Calculated properties

crystal, symmetry, system, functional, ¹⁷O Fermi contact term [MHz], ¹⁷O dipolar hyperfine coupling T (A∥ = a_iso + 2T) [MHz], ¹⁷O quadrupole coupling constant [MHz], integrated spin magnetization in the atom's Voronoi volume [electrons]
monoclinic HfO2, #14, "C-In pair (C_O–In_Hf), charge 0, spin 1/2, on the O site with 3 Hf at a mean 2.08 Å, about C1 symmetry, nucleus: O with 1 C at 1.45 Å and 2 Hf at 2.13 to 2.15 Å, 1.45 Å from the atom with the most spin", DD-PBE0 on HSE06 geometries, -7.04, -11.8, -8.07, 0.069